First-principles data

At the the study of a defect (r²SCAN+rVV10, against HSE06's band edges) level, interstitial Cu in β-InSe (P63/mmc) shows a ΔH<sub>f</sub> of the defect at E<sub>F</sub> = E<sub>VBM</sub> + E<sub>g</sub>/2 in its most favorable growth limit of 1.14 eV and an interstitial formation energy at mid-gap (elemental reference) of 1.14 eV.